Rb4YNp3S8 (R-3m); r2SCAN+rVV10 shifted to the HSE06 gap; refractive index at 589 nm (across c): 2.76; refractive index at 589 nm (along c): 2.24
SrZn11Al (C2/m, No. 12); r2SCAN; volume: 16.0 Å³/atom
AuIrSe4 (P2/m); r2SCAN; electron density of states mass: 1.3 m_e; effective density of conduction states at 300 K: 3.5e+19 per cm³; distance to the next conduction band: 0.85 eV; hole mass: 0.66 m_e; hole density of states mass: 1.1 m_e; effective density of valence states at 300 K: 2.9e+19 per cm³
Pd5CuAg4 (P4/mmm, No. 123); r2SCAN; resistivity times mean free path along worst axis: 14.5 ×10⁻¹⁶ Ω m²
ThZn2 (P6/mmm, No. 191); r2SCAN; mean Bader basin volume (Th): 24.9 Å³; mean Bader basin volume (Zn): 19.7 Å³
PdAu6Zn2 (C2/m); r2SCAN; colour CIELAB (L*): 85; colour CIELAB (a*): -1; colour CIELAB (b*): 5; colour CIELAB (C*): 5
SnO (Pbcm, No. 57); r2SCAN+rVV10; field gradient Vzz (Sn): -25.6 ×10²¹ V/m²; field gradient's asymmetry (Sn): 0.20; field gradient Vzz (O): 4.14 ×10²¹ V/m²; field gradient's asymmetry (O): 0.36; quadrupole coupling size (O): 2.56 MHz; highest NQR line (O): 0.750 MHz
BiIn2Te4 (P4/nnc); r2SCAN+rVV10; bulk modulus: 19 GPa
LaNi3As2 (C2/m, No. 12); r2SCAN; mean Bader charge (La): 1.52 e; mean Bader charge (Ni): -0.04 e; mean Bader charge (As): -0.71 e
CsRbK2OI2 (I4mm, No. 107); r2SCAN+rVV10; electron density of states mass: 0.36 m_e; effective density of conduction states at 300 K: 5.5e+18 per cm³; distance to the next conduction band: 0.43 eV; hole mass: 2.6 m_e; hole density of states mass: 7.1 m_e; effective density of valence states at 300 K: 4.8e+20 per cm³
Hf3Fe2Co7 (R-3m, No. 166); r2SCAN; theoretical band gap with spin-orbit coupling: 0.00 eV
AgMg3Cl8 (C2/m); r2SCAN+rVV10; mean Bader basin volume (Ag): 16.2 Å³; mean Bader basin volume (Mg): 5.5 Å³; mean Bader basin volume (Cl): 29.6 Å³
La4NiRh (P21/m); r2SCAN; reflectance (450 nm): 52 %; reflectance (550 nm): 56 %; reflectance (633 nm): 58 %; reflectance (650 nm): 59 %
Mg2Pd8Sn (C2/m); r2SCAN; interband ε2 (3 eV): 9.9; interband ε2 (5 eV): 5.6
SrCaCuGe2Si (Fmmm); r2SCAN; permittivity at 633 nm (ε1): 16; permittivity at 633 nm (ε2): 16
NaCeP2O7 (Pnma, No. 62); r2SCAN+U shifted to the HSE06 gap; refractive index at 589 nm (along a): 1.61; refractive index at 589 nm (along b): 1.62; refractive index at 589 nm (along c): 1.61